Simulation summary

Ba-doped polar orthorhombic Hf$_{0.5}$Zr$_{0.5}$O$_2$ (Pca2₁) with Ba on 3.12% of cation sites and charge-compensating vacancies on 1.56% of O sites, (111) film at 0% biaxial strain, one quasi-random Zr16Hf15BaO63 cell, single domain, axis 1 the long one and 3 along the polarization as counted from fluorite
functional: r2SCAN+rVV10
remark: not checked against measurements
elastic constant C11: 373 GPa
elastic constant C22: 365 GPa
elastic constant C33: 365 GPa
elastic constant C23: 119 GPa
elastic constant C13: 110 GPa
elastic constant C12: 140 GPa

Si$_{30}$C$_{10}$O$_{55}$H$_{30}$ model of organosilicate glass (SiCOH) with a methyl-to-silicon ratio of 1:3, reaction Si-CH3 + NH3 → Si-NH2 + CH4 of one molecule with one Si-CH3 bond, at one 1.83 Å bond picked as typical, with the attacked Si bonded to 3 O and 1 C, and the leaving C to 3 H and 1 Si at angles of 108°, 112° and 113° to the bond, at the transition state
functional: r2SCAN+rVV10
remark: the glass is a bond-switching model
Bader charge of the attacked Si: 3.18 e
Bader charge of the leaving C: -0.60 e
Bader charge of the molecule's N: -1.49 e
Bader charge of the transferred H: 0.42 e

monolayer MoS2, with one top S in 16 missing, etch step HBr(g) → Br (on 1 Mo) + H (on 2 Mo) (HBr splitting its H-Br bond, starting over Mo and S), 1.40 nm² cell
functional: HSE06-D3(BJ)//r2SCAN+rVV10
remark: not checked against measurements
adsorption energy before reaction (negative if bound): -0.41 eV
reaction energy (from the separated reactants to the product): -0.48 eV

AlN(0001) with every outermost Al atom capped, 75% by NH$_2$ and 25% by NH$_3$, reaction N-H* + Hf(MeCp)2Me(OMe) → N-Hf(MeCp)2(OMe)* + CH4 (Hf(MeCp)2Me(OMe) = methoxo(methyl)bis(methylcyclopentadienyl)hafnium), 1.00 nm² cell
functional: optB88-vdW//r2SCAN+rVV10
remark: r2SCAN+rVV10 missed its lab check on barriers; an approximate top, which may be no true saddle; the polar slab has an unscreened field; the saddle may be that of another motion
activation barrier (from the adsorbed state): 2.15 eV
transition-state energy (relative to the separated reactants): 1.11 eV